## CuMnBiSe$_3$ [P2$_1$/m]
HISS results
remark: not the ground state
largest on-site spin moment: 4.596 Bohr magnetons